Simulation summary

| Compound | Space group | Functional | Bulk modulus B [GPa] |
|---|---|---|---|
| Ga₆Cr₄Se₁₅ (gallium chromium selenide) | Cm, no. 8 | r2SCAN | 46 |